DFT results

[DFT-HSE06] β-Ga2O3 (space group C2/m), S on O's site next to Zn on Ga's site, charge 0, spin 1/2, on the Ga site with 4 O at a mean 1.84 Å and the O site with 3 Ga at a mean 1.91 Å, about Cs symmetry, nucleus: S with 1 Zn at 2.31 Å and 2 Ga at 2.31 to 2.32 Å, part of the defect and with the most spin (remark: this charge is never the stable one): C_Q(³³S) = -38.2 MHz, quadrupolar asymmetry parameter η_Q = 0.02, Voronoi atomic spin population ρ = 0.728 electrons, s-orbital spin population in the atom's PAW sphere = 0.015 electrons, N_p↑ − N_p↓ in the atom's PAW sphere = 0.463 electrons, atomic d spin population ρ_d (PAW sphere) = 0.001 electrons
[r2SCAN+rVV10//rev-vdW-DF2] N2H4* + F* → NH2NH* + HF* on Ir(100) (remark: not checked against measurements): ΔE_r (each adsorbed species calculated separately) = 0.23 eV
[r2SCAN molecular dynamics] SiO2 α-quartz (0001) with 9.7 geminal Si–OH per nm², following replacement of 6.3 OH per nm² with Cl, one impact of a neutral 25 eV Ar atom, incidence ⊥ surface, Cl 1.52 Å off the incident axis at height 0.7 Å, O 1.33 Å off it at depth 2.2 Å, slab T = 0 K, depth from the top host atom (+ below, − above) (remark: one trajectory, not a mean): kinetic energy carried by the projectile 1.2 fs into the trajectory = 25.01 eV, kinetic energy carried by the projectile 7.1 fs into the trajectory = 24.95 eV, kinetic energy carried by the projectile 13 fs into the trajectory = 24.41 eV, kinetic energy carried by the projectile 19 fs into the trajectory = 21.99 eV, kinetic energy carried by the projectile 25.2 fs into the trajectory = 17.69 eV, kinetic energy carried by the projectile 32.1 fs into the trajectory = 15.95 eV
[PBEsol on r2SCAN+rVV10 geometries] isolated slab with 6 metal-atom layers built from bulk ferroelectric Pca21 HfO2 in the (111) orientation, polar axis c, 1 OH⁻ on the positive face and 1 H⁺ on the negative face, with 2 Gd for Hf and 1 O vacancy per 45 Å² cell, dopants in the outermost cation layer at the positive face (remark: not checked against measurements; includes a lasting rearrangement of the host): dopant solution energy (bixbyite Gd2O3 consumed, monoclinic HfO2 formed) = -0.924 eV per Gd
[harmonic transition-state theory on RPBE//rev-vdW-DF2] AlH3Br* + ZrBr3* → ZrHBr3* + AlH2Br* on the Al-terminated D023 ZrAl3(110) surface: common logarithm of the rate constant of the forward reaction in s⁻¹ per site, at 200 °C and unit coverages = 11.7, common logarithm of the rate constant of the forward reaction in s⁻¹ per site, at 300 °C and unit coverages = 12.0, common logarithm of the rate constant of the forward reaction in s⁻¹ per site, at 400 °C and unit coverages = 12.2, log10 of the reverse rate constant in s⁻¹ at 300 °C, per site at unit coverages = 5.3
[DFT-r2SCAN] a-InZnO (In:Zn = 2:1), O atom (bonded to 4 In; 3.16 Å from the defect) at interstitial H (charge +1; as a hydroxyl; nearest metals Zn at 2.4 Å, In at 2.5 Å, Zn at 2.5 Å, In at 2.9 Å and Zn at 3.1 Å) (remark: such values missed their lab check; a learned potential made the glass): ¹⁷O quadrupole coupling C_Q (eQV_zz/h) = -1.69 MHz, η_Q = 0.31
[DFT-HSE06] orthorhombic HfO2 (space group Pca2_1), nitrogen–nitrogen defect pair (N_O–N_O), charge +1, spin 1/2, on the O site with 3 Hf at a mean 2.10 Å and the O site with 3 Hf at a mean 2.10 Å, about C1 symmetry, nucleus: O with 4 Hf at 2.11 to 2.25 Å, 3.14 Å from the atom with the most spin (remark: the electron may be partly the host's own): ¹⁷O HFC principal value A_ii (lowest in magnitude) = -1.96 MHz, principal component of A(¹⁷O) with the second-largest magnitude = -2.57 MHz, largest-magnitude principal value of the ¹⁷O hyperfine tensor = -6.66 MHz, core contribution to the ¹⁷O Fermi contact term = 0.71 MHz
[ωB97M-V with measured sublimation enthalpies] reaction MoO2(acac)2(g) + H2(g) → Mo(s) + 6 CO(g) + 4 CH4(g), acac: acetylacetonate (remark: this method missed its lab check): ΔH_rxn(298 K) = 2.23 eV
[harmonic transition-state theory on r2SCAN+rVV10//rev-vdW-DF2] reaction Ti(C6H6)2* → Ti(cyclo[CCHCHCHCHCH])(C6H6)* + H* on Si-terminated C54-TiSi2(111) precovered with 8.8 Si per nm², surface cell area 1.82 nm² (remark: the same calculation in rev-vdW-DF2 missed its lab check on clean surfaces' barriers; the search may have missed a lower arrangement of the layer; may be too fast, as any rise to the separated fragments isn't counted): lg(k_fwd/s⁻¹) at 200 °C = 1.0, lg(k_fwd/s⁻¹) at 300 °C = 3.1, lg(k_fwd/s⁻¹) at 400 °C = 4.5, log₁₀ of the surface reaction probability per collision from the gas phase at 300 °C = 0.0
[DFT-PBEsol] cubic Pt (space group Fm-3m), loosely packed step along the [11-2] direction on the (111) facet, 6-fold coordinated Pt atom (neighbors within 3.32 Å) on the stepped (243) surface with 8.3 Å wide terraces and unreconstructed single-layer steps: displacement u_⊥ from the bulk lattice site (normal to the vicinal plane, positive outwards) = -0.22 Å, average change from bulk in the lengths of bonds to neighboring atoms = -3.8 %, occupied d-band center relative to the Fermi level = -2.54 eV
[DFT-r2SCAN] tetragonal GeO2, substitutional tungsten impurity at the germanium site (W_Ge), +1 charge state with 1 unpaired e⁻: on-site force constant of W along the softest direction = 32.4 eV/Å², W self-force constant in the principal direction of intermediate stiffness = 35.0 eV/Å², on-site force constant of W along the stiffest direction = 54.3 eV/Å²
[r2SCAN+rVV10] perovskite-phase BaTiO3 with Na occupying 4 of the Ba sites and Ta occupying 4 of the Ti sites in 8 formula units, single quasirandom supercell relaxed to zero stress, Cc, pseudocubic axes ordered a ≤ b ≤ c (remark: not checked against measurements): unit-cell edge length a = 3.960 Å, cell length b = 3.981 Å, c-axis lattice constant = 3.981 Å, volume per f.u. = 62.77 Å^3, average bond angle at the anions bridging octahedra = 175.1 degrees, maximum lattice angle deviation from 90° = 0.2 degrees
[HISS] C on O's site with added H near the interface of amorphous Al2O3 on β-Ga2O3(-201), depth 3.4 Å in β-Ga2O3 (from interface 1) (remark: one site in one model; includes a wider rearrangement of the stack; an unsure charge correction; not checked against measurements): binding energy of H relative to a free H atom (positive if bound), charge state +3 before and after binding = 3.09 eV
[r2SCAN+rVV10//rev-vdW-DF2] step [CH3][N]1[Si]2[N]([CH3])[C]12[CH3]* -> cyclo[C(CH3)(NCH3)N(CH3)Si]* on Co(0001) (remark: not checked against measurements): ΔE_r (each adsorbed species calculated separately) = 0.94 eV
[ωB97M-V/SMD//B3LYP-D4 with 12 explicit outer waters] aqueous-phase [Cu(H2P2O7)(H2O)2]−, seesaw, singlet, ligand bound by 2 phosphoryl O, protonated at phosphoryl O ×2; ligand, in any protonation state: pyrophosphate: combined IAO charge of all outer-sphere H2O molecules = -0.11 e
[RPBE on r2SCAN geometries] hexagonal NbSi2 (space group P6_222), solute Be atoms, chemical-potential range limited by precipitation of the pure elements or by vacancies forming spontaneously, without other compounds as competing phases (remark: not checked against measurements): equilibrium activation energy for diffusion by the interstitial mechanism, relative to its most stable site (Nb-rich limit) = 2.97 eV, equilibrium activation energy for diffusion by the interstitial mechanism, relative to its most stable site (Si-rich limit) = 2.18 eV
[optB88-vdW on rev-vdW-DF2 geometries] clean Rh(111) single-crystal surface, ordered monolayer of the amine C10H6F17N (R-NH2 → RNH2*, R = 1H,1H,2H,2H-perfluorodecyl), packing density 3.22 molecules/nm², 2 per supercell (remark: not checked against measurements): ΔE_rxn per molecule (vs uncoated surface + gas, negative if favourable) = -2.31 eV
[DFT-r2SCAN] a-GaZnO (Ga:Zn = 5:1), Ga atom (bonded to 4 O; to 5 O without the defect; 3.87 Å from the defect) at an O vacancy holding one H (charge -1; as H on metal; the missing O was bonded to 3 Ga; nearest metals Ga at 1.9 Å, Ga at 2.0 Å, Ga at 2.5 Å, Ga at 2.9 Å and Zn at 3.0 Å) (remark: not checked against measurements; a learned potential made the glass; metals trap two of the electrons; includes a lasting rearrangement of the glass; without the cell's charged background, about 0.2 eV higher per unit of positive charge; with the core hole its sign may differ): initial-state Ga 1s core-level binding energy shift relative to the Ga average in the defect-free film = -0.48 eV, initial-state Ga 1s core-level binding energy shift relative to the same atom in the defect-free structure = -0.42 eV
[r2SCAN+rVV10] 4 layers of GaSe stacked AbbA BccB CbbC BccB (anion sites in capitals), sites labeled bottom to top, uppercase for anions and lowercase for cations (remark: not checked against measurements): layer-layer binding energy per vdW interface = 15.03 meV/Å², electrostatic potential step Δφ across the slab (vacuum above minus below) = -19.1 mV, out-of-plane 2D polarization (positive upward) = -0.169 pC/m
[harmonic transition-state theory on rev-vdW-DF2] the reaction Cu(hfac)(cod)* → Cu(CF3C(O)CC(CF3)O)(cod)* + H* on Al/Cu-terminated θ-CuAl2(101), cod: 1,5-cyclooctadiene, hfac: hexafluoroacetylacetonate (remark: this method missed its lab check on barriers; the surface itself rearranges; the barrier may be too low, as DFT didn't follow the whole path; a much lower path may exist; it probably has a faster way to split): lg(k_fwd/s⁻¹) at 200 °C = -4.9, lg(k_fwd/s⁻¹) at 300 °C = -1.6, lg(k_fwd/s⁻¹) at 400 °C = 0.8, log10 of the reverse rate constant in s⁻¹ at 300 °C, per site at unit coverages = 3.4, log₁₀ of the surface reaction probability per collision from the gas phase at 300 °C = -0.1
[r2SCAN+rVV10] Si(100)-2×1 saturated with one OH and one H per dimer (OH groups aligned on one side of the row), band of the symmetric Hf-Cl stretch of Cl bonded to Hf (mixed with the motion of the slab's own bonds; one mode per cell) at the reacting site after the step O-H* + O-HfCl3* → (O)2HfCl2* + HCl (earlier: HfCl4 binds at O-H and loses Cl as HCl), cell area 1.2 nm² (remark: the product may have lower forms): ⟨d⟩ of the stretching bonds = 2.333 Å, bond-projected interatomic force constant in Cartesian coordinates = 14.8 eV/Å²
[spin-polarized r2SCAN+rVV10 on geometries relaxed without spin] wurtzite Al0.86Sc0.14N(0001) capacitor with W-terminated WN(0001) electrodes under short-circuit boundary conditions, 8-cation-plane alloy film, zigzag-chain minority-cation order, NiAs-type WN strained to match, abrupt contacts, single-domain state (remark: the same calculation in HSE06 missed its lab check): E_C − E_F at the interface that the polarisation points away from = 1.36 eV, E_C − E_F at the interface that the polarisation points towards = 2.11 eV, Schottky barrier for holes Φ_Bp (P away from the contact) = 2.57 eV, φ_Bp at the interface where P points from the film into the electrode = 1.82 eV
[DD-r2SCAN] rutile SnO2 (space group P42/mnm), P on O's site, net spin 0 μB at charge +7 and 1 μB at charge +6, in a metastable form at charge +6 (remark: it has rearranged away from the named sites; one charge is never the lowest (negative U); an unsure charge correction; such values missed their lab check): Franck-Condon photoionization energy for electron release from charge +6 = 3.08 eV, photon energy of vertical emission on hole capture at charge +6, if radiative = 0.91 eV
[r2SCAN+rVV10] a free-standing (010) film of 2 cation layers cut from polar orthorhombic (Pca21) ZrO2, polar axis c, with 2 × (O replaced by 2 F) on each face per 27 Å² cell (remark: not checked against measurements; it may have no barrier to the lower form; only metastable): tensile (+) or compressive (−) surface stress along the cell's 5.08 Å axis = -0.63 N/m, surface stress ⊥ 5.08 Å cell edge (+ tensile, − compressive) = 0.12 N/m, magnitude of the surface shear stress along the 5.08 Å cell edge = 0.00 N/m